Computed values

Zn3Hg2CdTe6 in P31m / PBEsol / volume per atom: 31 Å3/atom
Ga2InAsSb2(010) in Cm, 4.3 Å thick layer / r2SCAN / ionization potential: 5.1 eV
cobalt phosphoselenide(100) in Pca21, 11.0 Å thick layer / r²SCAN+rVV10 / conduction band minimum below the vacuum level: 4.9 eV
CsGeBiBr6 in P312 / HSE06 (remark: doubtful: it includes the strain energy of another functional's geometry) / formation energy per atom: -1.1 eV atom⁻¹
D022 NbPd3 in I4/mmm, Cr substituting for Pd (site 2 of 2), 1 in 27 / r2SCAN / substitutional energy: 1.1 eV
Y4SiSeS2 in P2/m / PET-OMat-S (machine-learned potential) / formation energy per atom: -1.7 eV atom⁻¹
ordered Mg0.125Zn0.875O in C2, neutral O vacancy (site 1 of 4), supercell of 32 atoms / ωB97X / calculated widest band gap in the vicinity of the Fermi level: 7.673 eV / calculated highest occupied to lowest unoccupied eigenvalue gap: 7.673 eV
Cu2SrAs2, (100) surface slab, ~11 Å thick, indexed on the ordered crystal's axes, outermost Cu replaced by Ag / HSE06 / electron work function: 4.0 eV
Te2O3F2 in P-1, P replacing O (site 3 of 3), sublattice concentration 1/12 / r²SCAN+D4 / substitutional energy: 4.7 eV
Co2Pt3Ni2 in R3m, Au substituting for Pt (next to 3 Ni and 9 Pt), 8.33% Au / r2SCAN / density of states within about 0.4 eV of the Fermi energy: 0.913 states/eV per atom / degree of spin polarisation around EF: -65.95 % / total spin moment per cell: 24.44 Bohr magnetons / maximum spin magnetic moment on a single atom: 2.030 Bohr magnetons
Fe3Al4 in C2/m / PBEsol / density of states within about 0.4 eV of the Fermi energy: 0.626 states/eV per atom / degree of spin polarisation around EF: -31.83 % / maximum spin magnetic moment on a single atom: 1.933 Bohr magnetons
CdCs3H5 in I4/mcm / MN12-SX / calculated widest band gap in the vicinity of the Fermi level: 2.954 eV / calculated highest occupied to lowest unoccupied eigenvalue gap: 2.954 eV